Task: estimate the r2SCAN+rVV10 result for the band of the antisymmetric C-H stretch of CH3 bonded to Si (6 modes per cell) at the reacting site after the step SiMe3(NMe2) → SiMe3* + NMe2* on clean Rh(111) (A_cell = 1.0 nm²) (remark: such values missed their lab check in r2SCAN+rVV10; the product may have lower forms).
Answer: lowest harmonic frequency in the band 3032 cm-1 and ν̃_harm of the band's highest-wavenumber component 3078 cm-1

Task: estimate the r2SCAN+rVV10 result for the band of the antisymmetric deformation of GeH3 bonded to Ge (2 modes per cell) at the reacting site after the step Ge2H6(g) → Ge2H5* + H* (at the two atoms of one dimer (bare Ge and bare Ge)) on otherwise H-covered Si(001)-2×1 (2.4 nm² cell) (remark: the product may have lower forms).
Answer: lowest harmonic frequency in the band 875 cm-1, ν̃_harm of the band's highest-wavenumber component 882 cm-1, harmonic vibrational frequency for an electric field normal to the surface 880 cm-1 and harmonic wavenumber ν̃ probed by an in-plane electric field 875 cm-1

Q: What does r2SCAN+rVV10 give for the band of the rock of NH2 bonded to Si (mixed with the motion of the slab's own bonds; Si-N stretch of NH2 bonded to Si; the lower in wavenumber of 2 such; 4 modes per cell) at the reacting site before the step N-H* + HfCl4 → N-HfCl3* + HCl on Si₃N₄ (amorphous, surface NH₂: 4.3 nm⁻², surface NH: 4.3 nm⁻²) (A_cell = 1.2 nm²) (remark: such values missed their lab check in r2SCAN+rVV10; one small patch, and a learned potential made the glass)?
A: The lowest harmonic frequency in the band is 856 cm-1 and the ν̃_harm of the band's highest-wavenumber component is 896 cm-1.

Task: estimate the r2SCAN+rVV10 result for the band of the C-C stretch of CH3 bonded to C (mixed with the rock of CH3 bonded to C; the lower in wavenumber of 2 such; 4 modes per cell) at the reacting site after the step O-H* + Hf(NEt2)4 → O-Hf(NEt2)3* + HNEt2 on α-cristobalite SiO2(101) with 4.9 single silanols per nm² (1.6 nm² cell) (remark: such values missed their lab check in r2SCAN+rVV10; the product may have lower forms).
Answer: lowest harmonic frequency in the band 899 cm-1 and ν̃_harm of the band's highest-wavenumber component 920 cm-1

Task: estimate the r2SCAN+rVV10 result for the band of the antisymmetric N-C stretch of CH3 bonded to N (mixed with the rock of CH3 bonded to N; the lower in wavenumber of 2 such; 3 modes per cell) at the reacting site after the step Hf(NMe2)4 → Hf(NMe2)3* + NMe2* on bare GaN(101̄0) surface (A_cell = 1.0 nm²) (remark: the product may have lower forms).
Answer: lowest harmonic frequency in the band 1048 cm-1 and ν̃_harm of the band's highest-wavenumber component 1060 cm-1

Q: What does r2SCAN+rVV10 give for the band of the symmetric C-H stretch of CH3 bonded to N (the higher in wavenumber of 2 such; 2 modes per cell) at the reacting site after the step Hf(NEtMe)4 → Hf(NEtMe)3* + NEtMe* on pristine Ge(100) in the p(2×2) asymmetric-dimer structure (A_cell = 1.3 nm²) (remark: the product may have lower forms)?
A: The lowest harmonic frequency in the band is 2976 cm-1 and the ν̃_harm of the band's highest-wavenumber component is 2985 cm-1.

Q: What does r2SCAN+rVV10 give for the band of the rock of CH3 bonded to C (mixed with the twist of CH2 bonded to C and Ir; the lower in wavenumber of 2 such; 2 modes per cell) at the reacting site before the step Et* + H* → C2H6 (earlier: C2H6 dissociates at a bond to H) on clean Ir(111) (A_cell = 1.0 nm²) (remark: such values missed their lab check in r2SCAN+rVV10)?
A: The lowest harmonic frequency in the band is 911 cm-1 and the ν̃_harm of the band's highest-wavenumber component is 945 cm-1.

Q: What does r2SCAN+rVV10 give for the band of the antisymmetric C-H stretch of CH3 bonded to N (mixed with the symmetric C-H stretch of CH3 bonded to N; the lower in wavenumber of 2 such; 6 modes per cell) at the reacting site after the step Hf(NMe2)4 → Hf(NMe2)3* + NMe2* on clean Al(111) (A_cell = 1.1 nm²) (remark: such values missed their lab check in r2SCAN+rVV10; the product may have lower forms)?
A: The lowest harmonic frequency in the band is 2925 cm-1 and the ν̃_harm of the band's highest-wavenumber component is 2986 cm-1.

Task: estimate the r2SCAN+rVV10 result for the band of the bend of OH bonded to two Hf (the 2nd highest in wavenumber of 4 such; 2 modes per cell) at the reacting site after the step (O)2HfCl2* + H2O → (O)2HfCl(OH)* + HCl (earlier: HfCl4 binds at O-H and loses Cl as HCl, then the grafted group loses Cl as HCl to another O-H) on (1̄11) facet of monoclinic HfO₂ hydroxylated to 2.3 terminal and 2.3 bridging OH sites per nm² (A_cell = 1.3 nm²) (remark: such values missed their lab check in r2SCAN+rVV10; the product may have lower forms).
Answer: lowest harmonic frequency in the band 924 cm-1 and ν̃_harm of the band's highest-wavenumber component 929 cm-1

Q: What does r2SCAN+rVV10 give for the band of the rock of CH3 bonded to Si (mixed with the antisymmetric Si-C stretch of CH3 bonded to Si; the 3rd highest in wavenumber of 3 such; 2 modes per cell) at the reacting site after the step SiMe3(NMe2) → SiMe3* + NMe2* on clean Au(111) (A_cell = 1.2 nm²) (remark: such values missed their lab check in r2SCAN+rVV10; the real surface's full reconstruction is left out; the product may have lower forms)?
A: The lowest harmonic frequency in the band is 666 cm-1 and the ν̃_harm of the band's highest-wavenumber component is 681 cm-1.

Q: What does r2SCAN+rVV10 give for the band of the antisymmetric La-O stretch of OH bonded to three La (mixed with the bend of OH bonded to three La; 2 modes per cell) at the reacting site after the step O-H* + MoO2Cl2 → O-MoO2Cl* + HCl on hydroxylated hexagonal La2O3(0001), with 10.0 OH per nm² (1.2 nm² cell) (remark: such values missed their lab check in r2SCAN+rVV10; one of several forms of this termination; the product may have lower forms; less sure, as it couples to atoms that were held)?
A: The lowest harmonic frequency in the band is 381 cm-1 and the ν̃_harm of the band's highest-wavenumber component is 416 cm-1.

Task: estimate the r2SCAN+rVV10 result for the band of the antisymmetric C-H stretch of CH3 bonded to C (3 modes per cell) at the reacting site after the step AlMe2(OiPr) → AlMe(OiPr)* + Me* on clean Ru(0001) (A_cell = 1.0 nm²) (remark: such values missed their lab check in r2SCAN+rVV10; the product may have lower forms).
Answer: lowest harmonic frequency in the band 3093 cm-1 and ν̃_harm of the band's highest-wavenumber component 3106 cm-1